We ran r2SCAN on Hf₅Ga₂Sb (space group I4/mcm) and found that its absorption of a small sphere in water (400 to 700 nm) is 15 μm²/μm³ and its absorption of a small sphere in water (700 to 1350 nm) is 7.3 μm²/μm³.

When Ca₂Bi₂O₅ (space group P1̄) is calculated with r2SCAN, the shear modulus is 27.4 GPa, the Young's modulus is 69.0 GPa, the Poisson ratio is 0.26, the density is 6.43 g/cm³, the hydrostatic bulk modulus is 44.8 GPa and the universal anisotropy index is 1.0. Experimentally, it has a density of 6.468 g/cm³ (from XRD lattice parameters).

When Hf15Zr (space group P-6m2) is calculated with r2SCAN, the formation energy is 0.00 eV per atom.

When Y₃Zn₂Al (space group P4/mmm) is calculated with r2SCAN, the formation energy is -0.41 eV per atom.

We ran r2SCAN+rVV10 on RbAcMnSe3 (space group P21/m) and found that its mean Bader charge (Rb) is 0.82 e, its mean Bader charge (Mn) is 1.02 e, its mean Bader charge (Ac) is 2.00 e and its mean Bader charge (Se) is -1.28 e.

We ran r2SCAN on MgAu₂Zn₄ (space group P4₂/mnm) and found that its wavelength (dip in reflectance) is 630 nm and its reflectance (dip in reflectance) is 65 %.

When ZnFeF₅ (space group P1̄) is calculated with r2SCAN+U shifted to the HSE06 gap, the onset of direct absorption at 1 per μm is 4.70 eV, the calculated onset above band gap is 0.10 eV, the onset of direct absorption at 10 per μm is 5.91 eV, the direct absorption at 589 nm is 0.00 per μm and the efficiency of an ideal solar cell 0.5 μm thick by direct absorption is 0.0 %.

We ran r2SCAN+rVV10 on RbNa₃Ca₄Cl₁₂ (space group Im3̄) and found that its mean Bader charge (Rb) is 0.88 e, its mean Bader charge (Na) is 0.90 e, its mean Bader charge (Ca) is 1.60 e and its mean Bader charge (Cl) is -0.83 e.

When Sc₂PdAl₃ (space group P6₃/mmc) is calculated with r2SCAN, the interband ε2 (0.5 eV) is 71, the interband ε2 (0.75 eV) is 55, the interband ε2 (1 eV) is 31, the interband ε2 (1.25 eV) is 25, the interband ε2 (1.5 eV) is 24 and the interband ε2 (2 eV) is 18.

When Ba₆PtO₅ (space group C2/m) is calculated with r2SCAN, the energy above hull is 86 meV/atom, the cohesive energy is 5.04 eV/atom, the density is 6.59 g/cm³ and the formation energy with spin-orbit coupling is -2.346 eV/atom.

We ran r2SCAN on CrMnRh₂ (space group P4/mmm) and found that its quadrupole coupling size (Mn) is 5.64 MHz, its highest NQR line (Mn) is 1.69 MHz, its field gradient Vzz (Rh) is 2.40 ×10²¹ V/m² and its field gradient's asymmetry (Rh) is 0.09.

When ThTc4Ge2 (space group Cmmm) is calculated with r2SCAN, the permittivity at 633 nm (ε1) is 21 and the permittivity at 633 nm (ε2) is 26.